At the r²SCAN+rVV10 level, LaNiSb in P6_3/mmc, hexagonal shows a density of 7.52 g/cm^3, an energy above the convex hull of competing phases of 44 meV/atom, an energy of cohesion of 4.95 eV/atom and an electronic DOS g(E_F) of 0.33 per eV per atom. At the r²SCAN+rVV10 level, LiYbSb in Pnma, orthorhombic shows an elastic shear modulus of 34 GPa and a Young's modulus E of 81 GPa. At the HSE level, BiO2 in C2/c, monoclinic (NSP calculation) shows an E_f of -0.9 eV/atom. According to r²SCAN+rVV10, the (101) surface of La4Zn3Bi8 in I-42m, tetragonal has a γ_surf of 0.7 J m⁻². According to r²SCAN+rVV10, a neutral Bi vacancy in CsAu2Bi2 in P21/m (Bi-rich) has a defect formation enthalpy ΔH_f of 0.8 eV. According to r²SCAN, LaMgAuP2 in P3m1, trigonal has an atomic volume of 22 A^3/atom. At the HSE level, MoSb2O6 in Fmm2, orthorhombic shows a calculated direct gap E_g^dir of 3.05 eV and a calculated E_gap with SO coupling of 2.93 eV. At the r²SCAN level, SrPb3O4 in P-62c, hexagonal shows an E_f of -1.6 eV/atom. At the r²SCAN level, KAuHg in C2/m, monoclinic shows an E_f of -0.3 eV/atom. At the HSE level, Ba18Sr35CdO54 in P1 shows a calculated E_gap of 4.2 eV. According to r²SCAN, the (021) surface of La2AgN in Cmcm, orthorhombic has a γ_surf of 0.8 J m⁻². According to r²SCAN, the (10-10) surface of TiAs in P6_3/mmc, hexagonal has a r2SCAN molecular adsorption energy of H2 of -0.20 eV. According to r²SCAN, α-TiPt (remark: the magnetic order is undecided) has a largest atom-resolved magnetic moment of 0.33 μ_B, a net magnetization of 0.00 T, an absolute value of the spin polarization at E_F of 0.00 % and a ferromagnetic stabilization energy relative to the lowest competing magnetic order of -3 meV per magnetic atom. At the derived from a search for surface states (r²SCAN+rVV10) level, MgHgZn2Se4 in I-42m, tetragonal (remark: may differ on a face or cut of like energy) shows a bulk bandgap retention at the surface with a semilocal functional of 93 %. According to r²SCAN, NiRhSn4 in I422, tetragonal has an elastic shear modulus of 53 GPa and a Young's modulus E of 136 GPa. According to HSE, Mn2Fe4Ga2H in P4/mmm has a calculated E_gap of 0.0 eV. According to r²SCAN, Br_i in monoclinic Dy2O3 (remark: 4f moments left out) has a ΔV_rel(Br_i) of 31.7 Å3 and a change in total magnetization of the cell upon insertion of one Br atom of 1 μ_B. According to r²SCAN, Cs3VSe4 in I-43m, cubic has a density of 3.98 g/cm^3, an energy above the convex hull of competing phases of 72 meV/atom and an energy of cohesion of 3.36 eV/atom. At the r²SCAN level, Sr8V6O19 in Pmmm, orthorhombic shows a density of 5.29 g/cm^3, an energy above the convex hull of competing phases of 5 meV/atom, an energy of cohesion of 5.92 eV/atom and an electronic DOS g(E_F) of 0.22 per eV per atom. At the r²SCAN level, the (100) surface of Er2GeO5 in C2/c (remark: about 0.7 eV more on a face of like energy; 4f levels left out) shows an electron affinity (semilocal DFT) of 1.86 eV and a semilocal IP of 6.47 eV. At the r²SCAN level, Co8Rh15MoS32 in R-3m, rhombohedral shows an elastic shear modulus of 50 GPa and a Young's modulus E of 129 GPa. According to GGA-PBEsol, Ti8W2Ir in C2/m, monoclinic has a bulk elastic modulus of 162 GPa. According to r²SCAN+rVV10, FeSb3C8N8H20F24 in P1 has an atomic volume of 10 A^3/atom. At the r²SCAN level, NaCl-type LaN shows a density of 6.80 g/cm^3, an energy above the convex hull of competing phases of 12 meV/atom and an energy of cohesion of 5.88 eV/atom. Measurements on it find a density of 6.73 g/cm³ and a cohesive energy of 1205 kJ/mol (heats of formation).